Computed values

Calculations on HfPdZn4 (P6/mmm) with GGA-PBEsol yield an elastic modulus C33 of 214.9 GPa, an elastic modulus C44 of 45.27 GPa, a Drude plasma energy ħω_p averaged over directions of 4.676 eV, an ab-plane unscreened plasma frequency of 4.373 eV, a c-axis unscreened plasma energy of 5.231 eV and a product of resistivity and electron mean free path, averaged over directions of 16.16 10⁻¹⁶ Ω m².
Calculations on NaNbS3 (R-3) with r²SCAN yield a directionally averaged hole effective mass (harmonic mean) of 0.867 m₀.